DFT results

HSE06 on r2SCAN geometries run on a-InGaZnO₄ obtained at a quenching rate of 3 K ps⁻¹, Ga atom (bonded to 4 O; 3.98 Å from the defect) at an O vacancy (charge 0; the missing O was bonded to 3 In; nearest metals In at 1.9 Å, In at 2.0 Å, In at 2.1 Å, Zn at 2.9 Å and Ga at 3.4 Å) (remark: such values missed their lab check; a learned potential made the glass; the sign means little, as η is near 1) finished: quadrupole interaction constant C_Q of the ⁷¹Ga nucleus = 16.0 MHz